DFT results

crystal	symmetry	case	theory	remark	result
CoCuAl2	#225	(110) slab, 10.2-Å-thick slab	WC	-	near-Fermi-level density of states (DOS, window half-width ≈ 0.2 eV) 0.608 states/eV per atom
NbRhAu	I4mm	(110) surface, 7.1 Å film	PET-MAD-S 1.6 (machine-learned potential)	-	surface energy γ 1.76 J m⁻²
Rh2Pt	#62	neutral Rh antisite on the Pt site (RhPt), 24-atom simulation cell	r2SCAN+SOC	-	near-Fermi-level density of states (DOS, window half-width ≈ 0.4 eV) 1.462 states/eV per atom
SrYNi2Ge4	#5	Sr-site La (LaSr), 1 in every 4 substituted	r²SCAN	-	cell length a 4.227 angstrom; unit cell dimension b 16.97 angstrom; c-axis length 4.141 angstrom; average bond length at the dopant site (15 nearest neighbors) 3.235 angstrom; relative change in volume per atom -0.169 %
Sc6Ge2PTe3	#12	neutral Te vacancy (VTe) (site 1 of 2), 36-atom supercell, referenced to the pure elements	LDA	doubtful: it includes the strain energy of another functional's geometry	E_f 3.95 eV
GaB2P2Sb	P3m1	(11-20) surface, 3.6 Å film	r²SCAN	-	avg. NN distance r_NN 1.987 angstrom; film thickness measured between the outermost atomic centers 2.525 angstrom; shortest interatomic contact 1.830 angstrom
ordered Sr0.5Ca0.5CrO4	#119	(100) slab, 11.1-Å-thick slab	HSE06	-	VBM depth below vacuum 8.31 eV
Sb2SeTe2	-	neutral Te antisite on the Se site (TeSe) in a sheet, 20-atom simulation cell	LDA	doubtful	electron affinity (EA) 4.77 eV
Rb3MnH5	#140	Mn-site Co (CoMn), 1 in every 4 substituted	mTASK	not the ground state	total magnetization of the cell 18 μ_B; largest on-site spin moment 4.551 μ_B
Co3CdN	Pm-3m	-	r²SCAN	-	DOS spin polarization near E_F -62.33 %; largest on-site spin moment 1.335 μ_B
ZrMnGe	#62	-	vdW-DF-C09	-	near-Fermi-level density of states (DOS, window half-width ≈ 0.4 eV) 0.821 states/eV per atom; DOS spin polarization near E_F 7.03 %; largest on-site spin moment 1.942 μ_B
NbW2Mo3	#65	(010) slab, 9.5-Å-thick slab	r²SCAN	-	work function 3.88 eV
BaPdAuGe2	#67	-	r2SCAN+SOC	-	near-Fermi-level density of states (DOS, window half-width ≈ 0.4 eV) 0.481 states/eV per atom
La5YBi2Te4	#5	-	GGA-PBEsol	-	B_0 59 GPa
Ir2InO6	P-31m	(11-20) surface, 7.7 Å film	r²SCAN	doubtful: the cells may differ in a second way, such as a distortion that only some of them made, so their differences needn't come from the stated change	near-Fermi-level density of states (DOS, window half-width ≈ 0.2 eV) 0.271 states/eV per atom; DOS spin polarization near E_F 28.40 %; largest on-site spin moment 0.547 μ_B
WCr2	-	(10-10)-oriented slab, ~8 Å thick, outermost Cr replaced by V	HSE06	-	calculated E_gap 0.00 eV
V3Al	Pm-3n	Ge substituting for Al, 12.5% Ge	MS-PBEl	-	near-Fermi-level density of states (DOS, window half-width ≈ 0.4 eV) 1.403 states/eV per atom
SrMoF6	Fm-3m	(110) surface, 9.2 Å film	HSE06	-	calculated E_gap 0.19 eV
LaAu2AgAl2	#164	(11-20) slab, 11.0-Å-thick slab	HISS	-	work function 4.05 eV
α-Sr2CrO4	-	(001) slab, 18.8-Å-thick slab	LDA	-	magnetization M 0.26 μ_B/atom
Au12CuIn3	#123	neutral In vacancy (VIn) (site 2 of 2), 32-atom supercell, referenced to the pure elements	HSE06	doubtful: it includes the strain energy of another functional's geometry	E_f 0.88 eV
K2MnHgCl6	P-1	-	r²SCAN	not the ground state	ΔE_f -1.63 eV atom⁻¹
Zr3GaSe	#63	-	GGA-PBEsol	-	v_t (polycrystal) 2.223 km/s; Debye temperature (elastic) 272.4 K
Sr6Ga9Al14Zn	#21	-	HSE06	-	near-Fermi-level density of states (DOS, window half-width ≈ 0.4 eV) 0.202 states/eV per atom
Cs3K2RbS6	#44	-	GGA-PBEsol	-	average volume per atom 37.6 Å^3/atom
YAu4	#12	(001) slab, 9.4-Å-thick slab	GGA-PBEsol	-	near-Fermi-level density of states (DOS, window half-width ≈ 0.2 eV) 0.366 states/eV per atom
CaYSn2	#123	Sn-site Ge (GeSn), 1 in every 16 substituted	GGA-PBEsol	-	near-Fermi-level density of states (DOS, window half-width ≈ 0.4 eV) 0.595 states/eV per atom
TaSn2	#140	(101) slab, 8.6-Å-thick slab	optB88-vdW	doubtful: it includes the strain energy of another functional's geometry	surface energy γ 1.03 J m⁻²
Ag7In3	#12	-	WC	-	near-Fermi-level density of states (DOS, window half-width ≈ 0.2 eV) 0.274 states/eV per atom
α-PbO2	Pbcn	(010) surface, 11.9 Å film	HSE06	-	calculated minimum vertical band gap 1.287 eV
TaV2Mn3	#123	(110) slab, 8.2-Å-thick slab	MACE-MPA-0 (machine-learned potential)	-	surface energy γ 2.42 J m⁻²
Sr2SO5	C2	-	r²SCAN	doubtful: the cell and its end members may not have kept one structure	enthalpy of mixing ΔH_mix from the Aea2 end members SrS3 and SrO3 -290.4 meV atom⁻¹